Computed values

NiSnY (Pnma) was studied in DFT (r2SCAN), where its calculated density equals 7.28 g/cc, its E_compound − E_competing phases equals -40 meV/atom, its crystal binding energy relative to isolated atoms equals 4.72 eV atom⁻¹ and its DOS at EF equals 0.52 per eV per atom.

Within DFT-PBEsol, the (10-12) surface of DyPt2In (P63/mmc) is found to have a surface energy σ of 1.4 J m-2.

Within DFT (r2SCAN), a (201)-oriented HfNi₄P₂ surface (P4₂/mnm) (non-spin-polarized) is found to have an electron work function of 4.5 eV.

As₂BaGeO₈ (C2/m) was studied in DFT (r2SCAN), where its total magnetic moment per atom equals 0.0 μ_B/atom.

Within DFT (r2SCAN), Sr3Ni6Sb4As2 (Immm) is found to have a calculated density of 6.93 g/cc, an E_compound − E_competing phases of 25 meV/atom, a crystal binding energy relative to isolated atoms of 3.90 eV atom⁻¹ and a DOS at EF of 0.51 per eV per atom.

Within DFT (r2SCAN), Zr5Hg3 (I4/mcm) is found to have a total magnetic moment per atom of 0.4 μ_B/atom.

Al₄Fe (Im3̄m) was studied in DFT (r2SCAN), where its calculated density equals 3.13 g/cc, its E_compound − E_competing phases equals 180 meV/atom, its crystal binding energy relative to isolated atoms equals 3.81 eV atom⁻¹ and its DOS at EF equals 0.27 per eV per atom.

InNY₃ (Pm3̄m) was studied in r²SCAN+rVV10, where its calculated density equals 5.96 g/cc, its E_compound − E_competing phases equals -99 meV/atom, its crystal binding energy relative to isolated atoms equals 5.31 eV atom⁻¹ and its DOS at EF equals 0.39 per eV per atom.